Calculations on the strontium copper oxide Sr₂Cu₂O₅ (#55) with HSE06+SOC yield a conduction-band effective mass of 0.39 m₀. Calculations on AlKSi₃O₈ (#2) with DFT (r2SCAN) yield a conduction-band effective mass of 0.51 m₀.